First-principles data

r2SCAN run on BaPd5P2 (Immm) finished: interband ε_2 at 3 eV = 10, interband ε_2 at 5 eV = 5.3